Computed values

| formula | space group | case | method | remark | principal ¹⁷⁷Hf hyperfine value (smallest in size) [MHz] | principal ¹⁷⁷Hf hyperfine value (middle in size) [MHz] | principal ¹⁷⁷Hf hyperfine value (largest in size) [MHz] |
|---|---|---|---|---|---|---|---|
| monoclinic HfO2 | P21/c | F on O's site next to Nb on Hf's site, charge -1, spin 1/2, on the O site with 3 Hf at a mean 2.08 Å, about C1 symmetry, nucleus: Hf with 7 O at 2.05 to 2.26 Å, 5.69 Å from the atom with the most spin | HSE06 | hardly checked against measurements for such a metal; this charge is never the stable one; the isotropic part lacks core polarization | -5.91 | -6.33 | -6.62 |